rhombohedral Br$_{6}$Na$_{2}$PbSr (R3) | r2SCAN shifted to the HSE06 gap with spin–orbit coupling | static refractive index n(0) 1.87 | ion-clamped dielectric constant 3.51 | n(589 nm) 1.94 | optical anisotropy Δn in the long-wavelength limit 0.021 | refractive-index anisotropy at 589 nm 0.024 | Abbe value 17
tetragonal KSrAsO$_{4}$·8H$_{2}$O (I4$_{1}$md) | r2SCAN shifted to the HSE06 gap | static refractive index n(0) 1.51 | ion-clamped dielectric constant 2.28 | n(589 nm) 1.52 | optical anisotropy Δn in the long-wavelength limit 0.009 | refractive-index anisotropy at 589 nm 0.010 | Abbe value 69
CuMgPu$_2$O$_8$ (copper magnesium plutonium oxide) (Cmmm) | r2SCAN shifted to the HSE06 gap | static refractive index n(0) 2.60 | ion-clamped dielectric constant 6.77 | n(589 nm) 3.12 | optical anisotropy Δn in the long-wavelength limit 0.798 | refractive-index anisotropy at 589 nm 1.546 | direct optical absorption onset E$_{onset}$ at 1 μm⁻¹ 2.26 eV
tetragonal AuI$_{5}$Rb$_{2}$ (I4mm) | r2SCAN+rVV10 shifted to the HSE06 gap | static refractive index n(0) 3.22 | ion-clamped dielectric constant 10.4 | optical anisotropy Δn in the long-wavelength limit 1.815 | refractive-index anisotropy at 589 nm 1.297 | direct optical absorption onset E$_{onset}$ at 1 μm⁻¹ 0.92 eV | theoretical E$_{onset}$ − E$_{g}$ 0.09 eV
RbZnScSe3 (Cmcm) | r2SCAN+rVV10 shifted to the HSE06 gap | static refractive index n(0) 2.40 | ion-clamped dielectric constant 5.74 | n(589 nm) 2.58 | optical anisotropy Δn in the long-wavelength limit 0.171 | refractive-index anisotropy at 589 nm 0.267 | direct optical absorption onset E$_{onset}$ at 1 μm⁻¹ 2.68 eV
K3SnSe3 (P21/c) | r2SCAN+rVV10 shifted to the HSE06 gap | static refractive index n(0) 2.14 | ion-clamped dielectric constant 4.56 | n(589 nm) 2.32 | optical anisotropy Δn in the long-wavelength limit 0.056 | refractive-index anisotropy at 589 nm 0.052 | direct optical absorption onset E$_{onset}$ at 1 μm⁻¹ 2.59 eV
tetragonal NpP$_{4}$S$_{12}$ (I4$_{1}$/a) | r2SCAN shifted to the HSE06 gap | static refractive index n(0) 2.30 | ion-clamped dielectric constant 5.30 | n(589 nm) 2.49 | optical anisotropy Δn in the long-wavelength limit 0.226 | refractive-index anisotropy at 589 nm 0.306 | direct optical absorption onset E$_{onset}$ at 1 μm⁻¹ 2.28 eV
triclinic MnO$_{24}$P$_{6}$Sb$_{2}$V$_{3}$ (P1) | r2SCAN+U shifted to the HSE06 gap | static refractive index n(0) 1.90 | ion-clamped dielectric constant 3.62 | n(589 nm) 1.89 | optical anisotropy Δn in the long-wavelength limit 0.063 | refractive-index anisotropy at 589 nm 0.165 | direct optical absorption onset E$_{onset}$ at 1 μm⁻¹ 1.71 eV